{"formula": "cesium hexabromotungstate(IV)", "sg": "Fm3̄m, No. 225", "xc": "r2SCAN+U+rVV10", "largest local spin moment inside an integration sphere [μ_B]": 1.41}